Calculated properties

amorphous HfO2 with 6.7 OH per 100 Å² of surface, reaction Hf(NMe2)4 → HfC8H24N4(H)* (in which the surface's O-H bond parts, with what it took from the surface in brackets; Hf(NMe2)4 = tetrakis(dimethylamido)hafnium) at a full inhibitor layer of octylphosphonic acid (bound by OctPO3H2 + OH* → PC8H17O3* + H* + H2O; 5.0 per nm²), less one molecule per cell,, 1.19 nm² periodic slab, gas held at 10 Pa by transition-state theory on r2SCAN+rVV10 (remark: not checked against measurements; from a constrained structure, not a true saddle; one patch of a glass that a learned potential made; the reference layer relaxed to a lower form; with estimated vibrations) => Arrhenius activation energy of the reaction from the adsorbed state (250 °C) 3.57 eV, log10 of the prefactor of the reaction from the adsorbed state in s⁻¹ (250 °C) 9.9, log10 of the rate constant of the reaction from the adsorbed state in s⁻¹ (250 °C) -24.5, log10 of the reaction probability per collision (250 °C) -37.7